First-principles data

Crystal & Space group & Case & Functional & Result \\
\hline
Ta2NbMoCo8 & P3m1 & +0.8% biaxial strain in the (0001) plane & PET-OMat-S (machine-learned potential) & energy relative to the unstrained cell 2.008 meV/atom; mean in-plane stress, positive in tension 3.150 GPa \\
FeCu$_{3}$ & P4/mmm, no. 123 & - & DFT-PBE & density of states within about 0.2 eV of the Fermi level 0.611 states/eV per atom; mean Fermi velocity 4.440 10⁵ m/s; spin polarisation near the Fermi level -50.79 %; largest spin moment on one atom 2.659 μB \\